Calculated properties

Crystal, Symmetry, Theory, Average bond length from Br to its 3 closest atoms [angstrom], Average bond length from I to its 3 closest atoms [angstrom]
monoclinic Sr2Pb4I11Br, No. 6, rVV10, 3.076, 3.285